r2SCAN gives scandium hafnium nitride (ScHf5N6) (C2/m) a magnetic moment of 0.00 μ_B/atom. r2SCAN predicts that Co21Ge2B6 (Fm-3m) has a magnetic moment of 0.86 μ_B/atom. In the lab, it shows a saturation moment per atom of 0.406 μB (Cr23C6 type). rev-vdW-DF2 predicts that SnGeSe2 (Pmc21) has a magnetic moment of 0.00 μ_B/atom. r²SCAN+D4 predicts that C13H9N5Cl2 (P-1) has a magnetic moment of 0.00 μ_B/atom. r2SCAN gives iron cobalt germanide (Fe6CoGe) (R3m) a magnetic moment of 2.15 μ_B/atom. r2SCAN predicts that MgCa2SrSi2O8 (P-3) has a magnetic moment of 0.00 μ_B/atom. r2SCAN gives strontium iridium gallium silicide (SrIr2GaSi) (I4mm) a magnetic moment of 0.00 μ_B/atom. r2SCAN gives lithium manganese iridium hydride (LiMnIrH6) (Cm) a magnetic moment of 0.00 μ_B/atom. r²SCAN+rVV10 gives lanthanum zinc antimonide (La2ZnSb4) (P-4m2) a magnetic moment of 0.00 μ_B/atom. r2SCAN gives strontium hydroxychloride (Sr(OH)Cl) (P63mc) a magnetic moment of 0.00 μ_B/atom. r2SCAN gives PrPt3In2 intermetallic (Pnma) (remark: 4f moments left out) a magnetic moment of 0.00 μ_B/atom. r2SCAN predicts that lithium cadmium oxide (Li2Cd3O4) (C2/m) has a magnetic moment of 0.00 μ_B/atom. r2SCAN predicts that HgNa2GeSe4 (I-4) has a magnetic moment of 0.00 μ_B/atom. r2SCAN predicts that Nb2Mn3Co intermetallic (P63/mmc) has a magnetic moment of 0.00 μ_B/atom. r2SCAN predicts that CuAuSn intermetallic (I4/mmm) has a magnetic moment of 0.00 μ_B/atom. r2SCAN predicts that Fe3AlC (R-3m) has a magnetic moment of 0.00 μ_B/atom. r²SCAN+rVV10 predicts that NH4HCO2 (Pc) has a magnetic moment of 0.00 μ_B/atom. r²SCAN+rVV10 predicts that Ti3Nd2O8Cl2 (Pbcn) (remark: 4f moments left out) has a magnetic moment of 0.00 μ_B/atom. r²SCAN+U predicts that zinc molybdenum oxide (Zn2Mo3O8) (P63mc) has a magnetic moment of 0.00 μ_B/atom. r2SCAN gives magnesium titanium nitride (MgTi4N5) (Immm) a magnetic moment of 0.00 μ_B/atom. r²SCAN+U+rVV10 predicts that VB2F8 (C2/m) (remark: the magnetic order is undecided) has a magnetic moment of 0.27 μ_B/atom. r2SCAN gives Ti4MnRu3 intermetallic (P4/mmm) (remark: the magnetic order is undecided) a magnetic moment of 0.13 μ_B/atom. r2SCAN predicts that Cu2ZnGeTeS3 (Cm) has a magnetic moment of 0.00 μ_B/atom. r²SCAN+rVV10 predicts that Ag3ZrTe4 (P-43m) has a magnetic moment of 0.00 μ_B/atom.